| Compound | Symmetry | System | Theory | Remark | Result | experiment |
|---|---|---|---|---|---|---|
| tetragonal NaBaAgSiO₄ | P-42c, no. 112 | - | DFT-r2SCAN | - | magnetization M 0.00 μB/atom | - |
| tetragonal NaNb₆Ge₆Sb₆ | I4/mmm, no. 139 | - | r2SCAN+rVV10 | - | mass density 7.69 g cm⁻³; decomposition energy (negative if stable) 43 meV/atom; cohesive energy 4.74 eV/atom; electronic DOS g(EF) 0.38 per eV per atom | - |
| (001)-oriented monoclinic Fe₂Zn surface | C2/m, no. 12 | - | DFT-r2SCAN | - | specific surface energy 0.92 J m⁻² | - |
| orthorhombic Cs₅La₁₂Ga₁₈Ge₁₀ | Pmm2, no. 25 | - | r2SCAN+rVV10 | - | Wulff area fraction of the main facet family 85 %; flatness of the Wulff construction 8.69 | - |
| NbAl2 | Cmmm | - | DFT-r2SCAN | - | magnetization M 0.00 μB/atom | - |
| (111)-oriented tetragonal PbCd₁₄Te₁₆ surface | P-42m, no. 111 | - | r2SCAN+rVV10 | may be polar | specific surface energy 0.42 J m⁻² | - |
| tetragonal Ba₂CaZrH₂O₄ | P4/mmm, no. 123 | - | DFT-r2SCAN | - | mean atomic volume 15.6 Å3/atom | - |
| tetragonal Ta₂Os₄IrGeB₂ | P4/mbm, no. 127 | - | DFT-r2SCAN | - | formation enthalpy -0.41 eV/atom | - |
| trigonal NaTi₆Ta₄V₃NS₂₅ | P3, no. 143 | - | DFT-r2SCAN | - | shear modulus 15 GPa; modulus of elasticity in tension 37 GPa | - |
| trigonal Y₂ScN₃ | P-3m1, no. 164 | - | r2SCANh | - | magnetization M 0.00 μB/atom | - |
| hexagonal Ni₃HgIn₂ | P6/mmm, no. 191 | - | DFT-r2SCAN | - | magnetization M 0.00 μB/atom | - |
| tetragonal Hg₂CdZn₂Be₃Te₈ | P-4, no. 81 | - | r2SCAN+rVV10 | - | bulk elastic modulus 51 GPa | - |
| Rb2BiNbO6 | P4mm | - | DFT-r2SCAN | - | formation enthalpy -1.94 eV/atom | - |
| hexagonal Zr₅Sb₃O | P6₃/mcm, no. 193 | - | DFT-r2SCAN | - | shear modulus 55.8 GPa; modulus of elasticity in tension 147 GPa | - |
| orthorhombic NaZrTi₄NbSi₁₀As₂ | Amm2, no. 38 | - | DFT-PBEsol | - | mass density 4.58 g cm⁻³; decomposition energy (negative if stable) 37 meV/atom; electronic DOS g(EF) 0.28 per eV per atom | - |
| rhombohedral beryllium selenide | R3m, no. 160 | - | HSE06+D3 | - | calculated minimum direct energy gap 5.10 eV; calculated band gap with SOC 3.56 eV; mass density 4.46 g cm⁻³; decomposition energy (negative if stable) -927 meV/atom | BeSe (F-43m): band gap 4.0 eV; BeSe (sphalerite, F-43m): density 4.315 g/cm³; BeSe (zincblende, F-43m): smallest direct gap 5.5 eV (direct gap at zone centre) |
| (001)-oriented tetragonal KNaLa₂V₂O₈ surface | P4/nmm, no. 129 | - | DFT-r2SCAN | - | ionisation energy 1.38 eV | - |
| NbAl12 | Im-3 | - | DFT-r2SCAN | - | formation enthalpy -0.06 eV/atom | - |
| tetragonal LaAlBr₆ | P4₁22, no. 91 | - | DFT-HSE06 | - | calculated energy gap 4.89 eV | - |
| (301)-oriented tetragonal Pt₈Ge surface | I4/mmm, no. 139 | - | DFT-r2SCAN | - | electron work function 5.55 eV | - |
| tetragonal Sr₂HgBi | P4/mmm, no. 123 | - | r2SCAN+rVV10 | - | formation enthalpy -0.87 eV/atom | - |
| orthorhombic ScHfSi₂ | Amm2, no. 38 | - | DFT-r2SCAN | - | average vacancy-set energy 2.23 eV | - |
| cubic Laves phase ZrCo₂ | - | elements: metals | DFT-r2SCAN | - | minimum swap energy ΔE_swap over pairs of unlike atoms 1.51 eV | - |
| tetragonal Li₂CuVS₄ | I-42m, no. 121 | - | DFT-r2SCAN | - | mean atomic volume 19.3 Å3/atom | - |